{"formula": "(0001) face of β-Si3N4 bearing 6.0 NH2 and 6.0 NH per 100 Å²", "case": "reaction N-SiBr3* + NH3 → N-SiBr2(NH2)* + HBr (co-reactant's ligand exchange; following N-H* + SiBr4 → N-SiBr3* + HBr; the grafted Si is bonded to one NH of the surface), computational cell spanning 1.50 nm^2", "xc": "rev-vdW-DF2//r2SCAN+rVV10", "remark": "not checked against measurements", "initial-state adsorption energy ΔE_ads (negative if energetically favourable) [eV]": -0.38, "energy of the separated products relative to the separated reactants [eV]": 0.30, "reaction energy ΔE at the best site sampled, with reactants and products at infinite separation [eV]": 0.24, "relative energy of the adsorbed product state before desorption (separated reactants = 0) [eV]": -0.04, "energy cost of releasing the product molecule from the surface into the gas phase [eV]": 0.34}
{"formula": "antiparallel bilayer of boron phosphide sliding from Ab Ba to Ab Cb stacking", "case": "atomic planes listed from the bottom, A/B/C for anions and a/b/c for cations", "xc": "rev-vdW-DF2", "remark": "not checked against measurements; this method probably binds layers somewhat too strongly", "interlayer binding energy (in Ab Cb stacking) [meV/Å²]": 20.29}
{"formula": "Si", "case": "complex formed by Zn at a substitutional site and Te at a substitutional site (Zn_Si–Te_Si), charge +1, spin 1/2, about Cs symmetry, nucleus: Te with 3 Si at 2.58 to 2.59 Å and 1 Zn at 2.69 Å, part of the defect, 3.94 Å from the atom with the most spin", "xc": "DD-PBE0 on HSE06 geometries", "remark": "probably depends on the cell's size", "Voronoi spin population of the atom [electrons]": 0.004}
{"formula": "uncovered (0001) face of cobalt", "case": "N atom (bonded to N) of intact adsorbed N2, θ = 1.19 nm⁻²", "xc": "r2SCAN on r2SCAN+rVV10 geometries", "Bader atomic charge q(N) in the electronic ground state [e]": 0.31, "Bader charge on core-ionised N, counting the hole's positive charge [e]": -0.63, "site-resolved N spin moment in the electronic ground state [Bohr magnetons]": -0.09, "local spin moment of N in the presence of the core hole [Bohr magnetons]": -0.21, "adsorbate's uptake of Bader electrons in response to core ionisation (overstates the charge transfer)": 1.00}
{"formula": "alpha-cristobalite SiO2 (101) surface carrying 4.9 × 10¹⁴ single silanols/cm²", "case": "band of the antisymmetric C-H stretch of CH3 bonded to C (4 modes per cell) at the reacting site after the step O-SiMe3* + SiH2(NEt2)2 → O-SiH2(NEt2)* + SiMe3(NEt2) (earlier: SiMe3(NMe2) binds at O-H and loses NMe2 as HNMe2), slab model with a cell area of 1.6 nm²", "xc": "GGA-PBEsol", "remark": "such values missed their lab check in r2SCAN+rVV10; the product may have lower forms", "ω_harm (intensity-weighted mean) [1/cm]": 3033}
{"formula": "ordered Hf0.5Zr0.5O2", "sg": "No. 7", "case": "substitutional Cr on the Hf site (Cr_Hf), polar orthorhombic phase, Hf and Zr in alternate (001) planes, charge -2, spin 2, about C1 symmetry, nucleus: O with 2 Zr at 2.06 to 2.18 Å and 1 Hf at 2.11 Å, 2.5 Å from the atom with the most spin", "xc": "DD-PBE0 on HSE06 geometries", "remark": "the sign means little, as η is near 1", "e²qQ/h for ¹⁷O [MHz]": 1.47}
{"formula": "bilayer with HfSe2 below and SnSSe above, AbC AcB stacking, SnSSe layered Se-Sn-S from the bottom", "case": "stacking listed bottom to top, anions in uppercase, layers strained to a common in-plane lattice constant", "xc": "r2SCAN+rVV10", "remark": "not checked against measurements", "E_VBM(Γ) − E_vac (top side) [eV]": -6.162, "contribution of layer 1 from the bottom to the valence band maximum [%]": 99, "contribution of layer 2 from the bottom to the valence band maximum [%]": 1, "conduction band edge at M with respect to the vacuum level above the slab [eV]": -5.399, "contribution of layer 1 from the bottom to the conduction band minimum [%]": 3, "contribution of layer 2 from the bottom to the conduction band minimum [%]": 97}
{"formula": "amorphous silicon oxyfluoride (SiOF) whose F atomic fraction is 7% (represented by Si36F8O68)", "case": "reaction Si-O + HBr → Si-Br + H-O of one molecule with one Si-O bond, for one representative 1.62 Å Si–O bond, attacked Si coordinated by 4 O, leaving O by 2 Si, Si–O–Si angle 142°", "xc": "r2SCAN+rVV10", "remark": "this method missed its lab check on reaction energies; the glass is a bond-switching model", "free energy change of the reaction at 25 °C with every gaseous species at 1 bar [eV]": 1.76, "free energy change of the reaction at 400 °C with every gaseous species at 1 bar [eV]": 2.30, "free energy change of the reaction at 900 °C with every gaseous species at 1 bar [eV]": 2.98}
{"formula": "the gas-phase ligand exchange MgCp2 + AlH3 → MgHCp + AlH2Cp", "xc": "PW6B95-D3(BJ)//ωB97X-D3(BJ)", "remark": "not checked against measurements", "enthalpy change of the reaction at 298 K [kJ/mol]": 48.0}
{"formula": "p(2×2) asymmetric-dimer reconstruction of clean Ge(100)", "case": "surface Ge atom (bonded to 3 Ge, and to C of the adsorbate; 0.3 Å below the adsorbate-free surface's top heavy atom; Ge-Ge 2.47 to 2.57 Å, Ge-adsorbate C 1.99 Å) beside the adsorbed product of the step ZnEt* → Zn* + Et* (earlier: ZnEt2 dissociates at its bond to Et), θ = 0.78 nm⁻²", "xc": "HSE06 ΔSCF on r2SCAN+rVV10 geometries", "remark": "its lab check passed, but had no case like this; a 3p hole stands in for the 3d one; the product may have lower forms", "Ge 3d5/2 core ionization energy (relative to the vacuum level of the surface with no adsorbate, calibrated using one experimental peak) [eV]": 33.64, "Ge 3d5/2 binding energy shift relative to the substrate peak [eV]": -0.18}
{"formula": "O monovacancy close to the am-SiO2/beta-Ga2O3(010) heterointerface", "case": "1.5 Å from interface 1 in a-SiO2, coordinated by 2 Si", "xc": "HSE", "remark": "one site in one model; shallow levels aren't counted; includes a wider rearrangement of the stack", "stable defect charge with Fermi energy at the valence band top of β-Ga2O3 [e]": 2, "ground-state charge q at the n-type limit (EF = CBM) of β-Ga2O3 [e]": 0.00}
{"formula": "cubic SrTiO3 (Pm-3m) with Ce on 12.5% of the Ti sites (2.1×10²¹ cm⁻³)", "case": "periodic array of neutral dopants, at the undoped r2SCAN lattice, no spin-orbit coupling", "xc": "HSE06 on r2SCAN geometries", "remark": "not checked against measurements", "theoretical undoped band-gap energy Eg0 [eV]": 3.307}